Computed values

compound  case  theory  remark  result
Si-Si bond cleavage in SiH(SiH3)2-SiH3 (a cluster model of silicon) by HF in aqueous solution  with 6 extra water molecules treated explicitly, 1 mol L⁻¹ etchant, direct pathway involving no adduct  ωB97M-V/SMD//B3LYP-D4  this method missed its lab check  electronic energy ΔE of the prereaction complex referenced to the free reactants -24.2 kJ/mol; electronic energy of the transition state relative to the separated reactants (Si-F forms, Si-Si breaks and H transfer) 66.6 kJ/mol; electronic energy ΔE of the product complex referenced to the free reactants -92.0 kJ/mol
Si-O hydrolysis of SiF3-OHf(OH)3 (Hf silicate cluster) aided by H3PO4(aq)  with 3 extra explicit water molecules and 1 M etchant, via an associative route  ωB97M-V/SMD//B3LYP-D4  this method missed its lab check; includes the metal's uptake of water; the metal may hold too few waters; forms with a further bridge, which can be much lower, were left out  electronic energy ΔE of the prereaction complex referenced to the free reactants -136.4 kJ/mol; TS1 electronic energy relative to infinitely separated reactants (Si-O bond forming, 2 H transfers) -120.5 kJ/mol; electronic energy of the first intermediate (adduct) relative to the separated reactants -145.1 kJ/mol; relative electronic energy of TS2 (H transfer, separated reactants as zero) -120.4 kJ/mol; electronic energy of the second intermediate (adduct) relative to the isolated reactants -127.0 kJ/mol; Eel(TS3, Si–O forming) − Eel(separated reactants) -109.4 kJ/mol
H3PO4-mediated Si–N bond breaking with H3O⁺ participation in the Si(NHSiH3)(OH)2-NHSiH3 cluster model of SiN_x in aqueous media  explicit solvation by 3 extra waters, 1 molar etchant in preassociated form, associative channel  ωB97M-V/SMD//B3LYP-D4  this method missed its lab check  electronic energy ΔE of the prereaction complex referenced to the free reactants -58.2 kJ/mol; electronic energy of the first saddle point (Si–O bond formation) measured from the separated reactants -62.3 kJ/mol; electronic energy of the first intermediate (adduct) relative to the separated reactants -97.8 kJ/mol; electronic energy of the second intermediate (adduct) relative to the isolated reactants -89.3 kJ/mol; electronic energy of TS2 (Si-N bond cleavage) relative to the separated reactants -71.3 kJ/mol; electronic energy ΔE of the product complex referenced to the free reactants -117.7 kJ/mol